When cleavage on the (110) plane of NaCl (Fm-3m) (cut between atomic planes 1.98 Å apart, with Na and Cl outermost on both sides) is calculated with r²SCAN, the rigid decohesion energy at an opening of 0.15 Å is 0.020 J m-2 and the rigid decohesion energy at an opening of 0.64 Å is 0.223 J m-2.
We ran r²SCAN on brittle cleavage parallel to the (111) crystallographic plane of ZnTe (zinc telluride) (No. 216) (cut between atomic planes 2.65 Å apart, with Zn outermost on one side and Te on the other) and found that its rigid decohesion energy at an opening of 1.05 Å is 0.884 J m-2, its rigid decohesion energy at an opening of 1.4 Å is 1.174 J m-2, its rigid decohesion energy at an opening of 1.9 Å is 1.478 J m-2, its rigid decohesion energy at an opening of 2.6 Å is 1.701 J m-2 and its rigid decohesion energy at an opening of 3.6 Å is 1.817 J m-2.
We ran r²SCAN on (0001) cleavage through a layer of substitutional Rh on Ru sites in Ru (No. 194) (3.95 Rh per nm² or 1 per 4 primitive cells of the plane, neutral cell, cut between atomic planes 2.13 Å apart) and found that its rigid decohesion energy at an opening of 2.2 Å is 5.179 J m-2 and its unrelaxed cleavage energy at full separation is 5.653 J m-2.
We ran r²SCAN on brittle cleavage parallel to the (110) crystallographic plane of TiSi2 (titanium silicide) (No. 63) (C49 structure, axes a < c < b, cut between atomic planes 0.70 Å apart, with Ti outermost on both sides) (remark: r2SCAN probably overstates the clean faces' magnetism) and found that its rigid decohesion energy at an opening of 0.15 Å is 0.123 J m-2, its rigid decohesion energy at an opening of 0.3 Å is 0.424 J m-2, its rigid decohesion energy at an opening of 0.45 Å is 0.822 J m-2, its rigid decohesion energy at an opening of 0.56 Å is 1.138 J m-2, its rigid decohesion energy at an opening of 0.6 Å is 1.254 J m-2 and its rigid decohesion energy at an opening of 0.8 Å is 1.813 J m-2.
When cleavage on the (110) plane of HfSi2 (Cmcm) (C49 structure, axes c < a < b, cut between atomic planes 0.70 Å apart, with Si outermost on both sides) is calculated with r²SCAN (remark: r2SCAN probably overstates the clean faces' magnetism), the rigid decohesion energy at an opening of 1.4 Å is 2.874 J m-2, the rigid decohesion energy at an opening of 1.9 Å is 3.514 J m-2, the rigid decohesion energy at an opening of 2.6 Å is 3.925 J m-2, the rigid decohesion energy at an opening of 3.6 Å is 4.105 J m-2 and the unrelaxed cleavage energy at full separation is 4.180 J m-2.
We ran r²SCAN on brittle cleavage parallel to the (110) crystallographic plane of V (No. 229) (cut between atomic planes 2.11 Å apart) (remark: r2SCAN probably overstates the clean faces' magnetism) and found that its rigid decohesion energy at an opening of 1.4 Å is 3.286 J m-2, its rigid decohesion energy at an opening of 1.9 Å is 4.173 J m-2, its rigid decohesion energy at an opening of 2.6 Å is 4.848 J m-2, its rigid decohesion energy at an opening of 3.6 Å is 5.221 J m-2 and its unrelaxed cleavage energy at full separation is 5.354 J m-2.
When cleavage on the (111) plane of Cu3Au (Pm-3m) (L12 structure, cut between atomic planes 2.16 Å apart, with Cu and Au outermost on both sides) is calculated with r²SCAN, the rigid decohesion energy at an opening of 1.05 Å is 1.599 J m-2, the rigid decohesion energy at an opening of 1.4 Å is 1.972 J m-2, the rigid decohesion energy at an opening of 1.9 Å is 2.306 J m-2, the rigid decohesion energy at an opening of 2.6 Å is 2.537 J m-2, the rigid decohesion energy at an opening of 3.6 Å is 2.643 J m-2 and the unrelaxed cleavage energy at full separation is 2.674 J m-2.
We ran r²SCAN on brittle cleavage parallel to the (110) crystallographic plane of SnO2 (tin oxide) (No. 136) (rutile-type structure, cut between atomic planes 0.75 Å apart, with O outermost on both sides) and found that its rigid decohesion energy at an opening of 0.15 Å is 0.162 J m-2, its rigid decohesion energy at an opening of 0.3 Å is 0.513 J m-2, its rigid decohesion energy at an opening of 0.45 Å is 0.920 J m-2, its rigid decohesion energy at an opening of 0.6 Å is 1.321 J m-2, its rigid decohesion energy at an opening of 0.8 Å is 1.795 J m-2 and its rigid decohesion energy at an opening of 1.05 Å is 2.267 J m-2.
When cleavage on the (0001) plane of Ti2AlN (P63/mmc) (MAX-phase structure, cut between atomic planes 2.24 Å apart, with Ti outermost on one side and Al on the other) is calculated with r²SCAN (remark: r2SCAN probably overstates the clean faces' magnetism), the rigid decohesion energy at an opening of 0.15 Å is 0.106 J m-2, the rigid decohesion energy at an opening of 0.3 Å is 0.372 J m-2, the rigid decohesion energy at an opening of 0.45 Å is 0.738 J m-2, the rigid decohesion energy at an opening of 0.6 Å is 1.153 J m-2, the rigid decohesion energy at an opening of 0.7 Å is 1.442 J m-2 and the rigid decohesion energy at an opening of 0.8 Å is 1.731 J m-2.
When (111) cleavage through a layer of interstitial H in Ir (No. 225) (15.63 H per nm² or 1 per primitive cell of the plane, neutral cell, cut between atomic planes 2.22 Å apart) is calculated with r²SCAN, the rigid decohesion energy at an opening of 0.25 Å is 0.304 J m-2, the rigid decohesion energy at an opening of 0.32 Å is 0.433 J m-2, the rigid decohesion energy at an opening of 0.45 Å is 0.668 J m-2, the rigid decohesion energy at an opening of 0.65 Å is 0.972 J m-2, the rigid decohesion energy at an opening of 0.9 Å is 1.237 J m-2 and the rigid decohesion energy at an opening of 1.4 Å is 1.518 J m-2.
When (001) cleavage through a layer of substitutional S on Si sites in MoSi2 (molybdenum silicide) (No. 139) (C11b structure, 2.44 S per nm² or 1 per 4 primitive cells of the plane, neutral cell, cut between atomic planes 1.33 Å apart, with Si outermost on both sides) is calculated with r²SCAN, the rigid decohesion energy at an opening of 0.25 Å is 0.353 J m-2, the rigid decohesion energy at an opening of 0.45 Å is 0.903 J m-2, the rigid decohesion energy at an opening of 0.52 Å is 1.113 J m-2, the rigid decohesion energy at an opening of 0.65 Å is 1.500 J m-2, the rigid decohesion energy at an opening of 0.9 Å is 2.172 J m-2 and the rigid decohesion energy at an opening of 1.4 Å is 3.133 J m-2.
We ran r²SCAN on brittle cleavage parallel to the (001) crystallographic plane of Ti2N (titanium nitride) (No. 136) (anti-rutile-type structure, cut between atomic planes 1.51 Å apart, with Ti and N outermost on both sides) (remark: r2SCAN probably overstates the clean faces' magnetism) and found that its rigid decohesion energy at an opening of 0.15 Å is 0.196 J m-2, its rigid decohesion energy at an opening of 0.3 Å is 0.675 J m-2, its rigid decohesion energy at an opening of 0.45 Å is 1.306 J m-2, its rigid decohesion energy at an opening of 0.6 Å is 1.998 J m-2, its rigid decohesion energy at an opening of 0.8 Å is 2.914 J m-2 and its rigid decohesion energy at an opening of 1.05 Å is 3.920 J m-2.
When (111) cleavage through a layer of interstitial H in Rh (No. 225) (15.99 H per nm² or 1 per primitive cell of the plane, neutral cell, cut between atomic planes 2.19 Å apart) is calculated with r²SCAN, the unrelaxed cleavage energy at full separation is 3.068 J m-2.
We ran r²SCAN on (01-12) cleavage through a layer of interstitial H in LiTaO3 (lithium tantalum oxide) (No. 161) (LiNbO3-type structure, 7.12 H per nm² or 2 per primitive cell of the plane, neutral cell, cut between atomic planes 1.03 Å apart, with Li outermost on one side and O on the other) (remark: may depend on the slab's thickness) and found that its unrelaxed cleavage energy at full separation is 2.360 J m-2.
We ran r²SCAN on cleavage on the (111) plane of CdS (F-43m) (cut between atomic planes 2.54 Å apart, with Cd outermost on one side and S on the other) and found that its rigid decohesion energy at an opening of 1.4 Å is 1.431 J m-2, its rigid decohesion energy at an opening of 1.9 Å is 1.757 J m-2, its rigid decohesion energy at an opening of 2.6 Å is 2.004 J m-2 and its rigid decohesion energy at an opening of 3.6 Å is 2.166 J m-2.